DFT results

Within PBEsol, interstitial N in a stack of amorphous ZrO2 between TiN(001) electrodes with 5.2 more O per nm² (0.9 Å from the electrode's outer plane at interface 1, 8.6×10¹³ per cm²) (remark: one site in one model) is found to have a Bader charge transfer from defect to electrode, in electrons gained by the electrode of -0.89 and a QTAIM atomic charge of N of -0.96 e.
Si_Ta in the TiN(001)/a-Ta₂O₅/TiN(001) stack with 5.2 excess O per nm² (2.7 Å from the electrode's outer plane at interface 1, at a site bonded to 1 N + 6 O, 8.6×10¹³ per cm²) was studied in HSE06 (remark: one site in one model), where its Bader charge transfer from defect to electrode, in electrons gained by the electrode equals -0.50 and its QTAIM atomic charge of Si equals 3.30 e.
Within LAK, the Mg_Hf substitutional defect in the TiN(001)/m-HfO₂(010)/TiN(001) heterostructure with 7.5 O/nm² in excess (3.1 Å from the electrode's outer plane at interface 1, in the monoclinic HfO2, at a site bonded to 7 O, 9.4×10¹³ per cm²) (remark: one site in one model) is found to have a Bader charge transfer from defect to electrode, in electrons gained by the electrode of -0.69 and a QTAIM atomic charge of Mg of 1.77 e.